Computed values

clean (100) surface of TiN, surface Ti atom (bonded to 5 N, and to O of the adsorbate; 0.2 Å above the adsorbate-free surface's top heavy atom) beside intact adsorbed HCHO, coverage 0.86 per nm² / r2SCAN+rVV10 / smallest bond length d(Ti–N) 2.13 Å / longest Ti–N bond 2.30 Å / Ti(surface)-O(adsorbate) bond distance 1.82 Å